{"formula": "ordered In₀.₂₅Ga₀.₇₅As", "sg": "Pm", "case": "As-site Ge (site 3 of 4), 1 in 16", "xc": "DFT-PBEsol", "computed HOMO-LUMO gap [eV]": 0.000}
{"formula": "MgGeP2O8", "sg": "C2/m", "case": "neutral H interstitial, 48-atom cell", "xc": "HISS", "computed HOMO-LUMO gap [eV]": 0.000}
{"formula": "Cu2 Hg1 S4 Sn1", "sg": "I4̄2m", "xc": "DFT-PBEsol", "computed HOMO-LUMO gap [eV]": 0.000}
{"formula": "La2W2O9", "sg": "P-1", "case": "Na substituting for La (site 1 of 2), 1 in 4", "xc": "DSH", "computed HOMO-LUMO gap [eV]": 3.983, "total magnetic moment per cell [μ_B]": 0.000, "maximum site-projected spin moment [μ_B]": 0.856}
{"formula": "Ag₂HPO₄ (silver hydrogen phosphate)", "sg": "P3₁12", "case": "Ag-site Pt (5-fold site), 1 in 6", "xc": "DD-r2SCANH", "computed HOMO-LUMO gap [eV]": 2.299, "total magnetic moment per cell [μ_B]": 1, "maximum site-projected spin moment [μ_B]": 0.364}
{"formula": "Li5GaS4", "sg": "P21/m", "case": "I substituting for S (site 1 of 3), 1 in 16", "xc": "LC-ωPBE", "computed HOMO-LUMO gap [eV]": 5.674, "total magnetic moment per cell [μ_B]": 1, "maximum site-projected spin moment [μ_B]": 0.318}
{"formula": "Hg3 Se1 Te3 Zn1", "sg": "R3m", "xc": "DFT-HSE06", "computed HOMO-LUMO gap [eV]": 0.000}
{"formula": "Ge2 O8 Ta1 Y1", "sg": "I4̄", "case": "neutral missing Ge atom (site 2 of 2), 24-atom cell", "xc": "WC", "computed HOMO-LUMO gap [eV]": 0.100}
{"formula": "Ag1 Cd2 In1 S4", "sg": "I4̄2m", "case": "In-site Ti, 1 in 5", "xc": "DFT-HSE06", "computed HOMO-LUMO gap [eV]": 1.294, "total magnetic moment per cell [μ_B]": 1, "maximum site-projected spin moment [μ_B]": 0.836}
{"formula": "AgAlTe₂ (silver aluminium telluride)", "sg": "I4̄2d", "case": "Ag-site Hg, 1 in 8", "xc": "DFT-HSE06", "computed HOMO-LUMO gap [eV]": 0.000}
{"formula": "Au1 Cr1 Se4", "sg": "P2/m", "case": "Cr-site Mo, 1 in 4", "xc": "WC", "remark": "doubtful: the moment doesn't fit the electron count, so bands are partly filled on this k-mesh", "computed HOMO-LUMO gap [eV]": 0.000}
{"formula": "stannite copper cadmium germanium selenide", "sg": "I4̄2m", "case": "Cd-site Sn, 1 in 4", "xc": "MS-B86bl", "computed HOMO-LUMO gap [eV]": 0.000}
{"formula": "cristobalite silicon dioxide", "sg": "P4₁2₁2", "case": "Si-site Pb, 1 in 8", "xc": "PBE0", "computed HOMO-LUMO gap [eV]": 5.093}
{"formula": "La4 Mg1 Ru1", "sg": "F4̄3m", "case": "Ru-site Fe, 1 in 4", "xc": "r2SCANh", "computed HOMO-LUMO gap [eV]": 0.000}
{"formula": "ZrSe2", "sg": "P63/mmc", "case": "neutral Zr vacancy (site 2 of 2), 36-atom cell", "xc": "MS-PBEl", "computed HOMO-LUMO gap [eV]": 0.000}
{"formula": "As5 Ga3 In3 P1", "sg": "Pm", "case": "In-site Sn (next to 2 As and 2 P), 1 in 6", "xc": "DFT (LDA)", "computed HOMO-LUMO gap [eV]": 0.000}
{"formula": "SnZrBr6", "sg": "C2/m", "case": "Sb substituting for Sn, 1 in 4", "xc": "DFT (LDA)", "computed HOMO-LUMO gap [eV]": 0.410}
{"formula": "C1 Si7 Sn8", "sg": "Cm", "case": "neutral interstitial H, 48-atom cell", "xc": "DFT-HSE06", "computed HOMO-LUMO gap [eV]": 0.000}
{"formula": "ordered InAs₀.₂₅Sb₀.₇₅", "sg": "I4̄2m", "xc": "TM", "computed HOMO-LUMO gap [eV]": 0.000}
{"formula": "Mo1 S2 Se4 Te2 W3", "sg": "P3m1", "case": "Se-site P (site 3 of 4), 1 in 12", "xc": "DFT (LDA)", "computed HOMO-LUMO gap [eV]": 0.000}
{"formula": "Ni₃V₂O₈ (nickel orthovanadate)", "sg": "Cmce", "case": "vanadium-site Li, 1 in 4", "xc": "r2SCAN+rVV10", "computed HOMO-LUMO gap [eV]": 0.017}
{"formula": "Al3 As2 Sb1", "sg": "Pmn2₁", "case": "Al-site Zn (next to 4 As), 8.33% Zn", "xc": "DFT-HSE06", "computed HOMO-LUMO gap [eV]": 0.000}
{"formula": "At2 Cl2 Cs2 Pb1", "sg": "I4/mmm", "case": "neutral missing Cl atom, 35-atom cell", "xc": "DD-RSH-CAM", "computed HOMO-LUMO gap [eV]": 1.756, "total magnetic moment per cell [μ_B]": 1, "maximum site-projected spin moment [μ_B]": 0.141}
{"formula": "orthorhombic beryllium silicon nitride", "sg": "Pna2₁", "case": "Si-site W, 1 in 16", "xc": "HISS", "computed HOMO-LUMO gap [eV]": 3.178, "total magnetic moment per cell [μ_B]": 2, "maximum site-projected spin moment [μ_B]": 0.974}